The (010) face of orthorhombic NiAgIn2 (Imm2) (4.3-Å-thick slab) was studied in GGA-PBEsol (remark: doubtful: the cells may differ in a second way, such as a distortion that only some of them made, so their differences needn't come from the stated change), where its work function equals 4.06 eV.
Within GGA-PBEsol, hexagonal RhNiP (P-62m) is found to have a volume of 11.7 Å³/atom.
Ca2Cu3O5 (Cmmm) was studied in MACE-MPA-0 (machine-learned potential), where its bulk modulus equals 112 GPa.
Within vdW-DF2, the (100) face of tetragonal Ag8In (I4/mmm) (13.0-Å-thick slab) (remark: doubtful: it includes the strain energy of another functional's geometry) is found to have a surface energy of 0.72 J/m2.